crystal	theory	remark	result
V2B3 on InGaAs2(001)	r2SCAN	-	interface energy 1.85 J/m²
rhombohedral BaTiO3 (11-20) on a cubic GeTe (100) substrate	r2SCAN+rVV10	-	work of separation 0.52 J/m²; shortest distance across 1.95 Å; interface dipole -1.13 eV
CuZn (110)/W2C (111) interface	r2SCAN+rVV10	-	work of separation 2.94 J/m²; work of adhesion (at most twice the metal's surface energy) 2.94 J/m²; contact angle 35 degrees; spacing 1.55 Å
ErZn12 deposited on 6H-SiC (0001)	r2SCAN	-	interface energy 1.93 J/m²
GaAs0.125P0.875/GaP0.875Sb0.125 on GaAs0.125P0.875(001)	HSE06 + spin-orbit coupling	-	electron barrier from the first layer into the second -0.096 eV; hole barrier from the first layer into the second -0.344 eV; calculated first layer's gap 2.149 eV; calculated second layer's gap 1.709 eV
W2C (111) on a SiO2 (001) (P4_12_12) substrate	r2SCAN+rVV10	-	shortest distance across 1.92 Å
interface of MgSe with CdSe0.375S0.625, strained to MgSe (110)	HSE06 + spin-orbit coupling	-	electron barrier from the first layer into the second -1.206 eV; hole barrier from the first layer into the second -0.559 eV; calculated first layer's gap 3.523 eV; calculated second layer's gap 1.758 eV
K (110) on a Sc2Se3 (001) substrate	r2SCAN+rVV10	this method failed a lab check: work of separation	work of separation 0.79 J/m²
interface of AlN with Ga0.5625Al0.4375N, strained to AlN (0001)	HSE06 + spin-orbit coupling	this method failed a lab check: barrier for holes	hole barrier from the first layer into the second -0.477 eV
Ca(111) on B-ended VB2(0001) (aluminium diboride structure)	r2SCAN+rVV10	-	work of separation 3.36 J/m²; work of adhesion (at most twice the metal's surface energy) 1.12 J/m²; contact angle 0 degrees; spacing 2.04 Å
Mo3B2 (201) contact to cubic GeTe (110)	r2SCAN+rVV10 with HSE06 band edges	this method failed a lab check: a barrier's change between two metals on one substrate	electron barrier 0.49 eV; hole barrier -0.21 eV
Ca3PN (110)/ZnSe (110) heterointerface	r2SCAN+rVV10 with HSE06 band edges	-	valence offset (film less substrate) 2.04 eV; conduction offset (film less substrate) 1.32 eV
AlInAs2 (112) [zincblende (110)]/ZnSnP2 (110) heterointerface, fit 4	HSE06	not checked against measurements	valence offset (film less substrate) 0.24 eV; conduction offset (film less substrate) -0.07 eV
R-3m PtCoO2(0001) on Pnma ScAlO3(100)	r2SCAN+rVV10	-	shortest distance across 1.99 Å; interface dipole 0.41 eV
interface of In0.125Ga0.875As0.25Sb0.75 with GaSb, strained to GaSb (001)	HSE06 + spin-orbit coupling	-	electron barrier from the first layer into the second 0.336 eV; hole barrier from the first layer into the second -0.046 eV; calculated first layer's gap 0.299 eV; calculated second layer's gap 0.589 eV
cubic LaAlO3 (110)/InAs (110) heterointerface	r2SCAN+rVV10 with HSE06 band edges	-	valence offset (film less substrate) -2.70 eV; conduction offset (film less substrate) 1.88 eV
interface of GaSb with In0.5625Ga0.4375As0.625Sb0.375, strained to GaSb (110)	HSE06 + spin-orbit coupling	-	electron barrier from the first layer into the second -0.715 eV; hole barrier from the first layer into the second 0.288 eV; calculated first layer's gap 0.593 eV; calculated second layer's gap 0.166 eV
Fm-3m Ar(100) on Pm-3m CsPbCl3(100)	r2SCAN+rVV10	-	work of separation 0.14 J/m²; shortest distance across 3.77 Å; interface dipole 0.02 eV
Sr2Ge (100)/InSe (0001) (P6_3/mmc) heterointerface	r2SCAN+rVV10 with HSE06 band edges	-	valence offset (film less substrate) 1.36 eV; conduction offset (film less substrate) 1.02 eV
CoAsS (010)/KrF2 (101) heterointerface	r2SCAN+rVV10 with HSE06 band edges	-	valence offset (film less substrate) 0.83 eV; conduction offset (film less substrate) -2.03 eV
Cr2AlC (0001) on a HfRu (100) substrate	r2SCAN+rVV10	-	work of separation 4.71 J/m²; shortest distance across 2.36 Å; contact potential 0.55 eV
amorphous SiO2/largely crystalline HfO2 with a layer of Ge-Mg oxide containing 75% Ge and 25% Mg	r2SCAN	a learned potential made the glass	threshold shift -0.193 V; added thickness 2.375 Å; energy per cation from its crystalline oxide 0.253 eV
Fm-3m Co2MnAl(110) on P-43m Cu3TaS4(110)	r2SCAN+rVV10	-	shortest distance across 2.08 Å; interface dipole -0.97 eV
RuB2 (110) contact to SiGe (110)	r2SCAN+rVV10 with HSE06 band edges	this method failed a lab check: a barrier's change between two metals on one substrate	electron barrier 0.54 eV; hole barrier 0.47 eV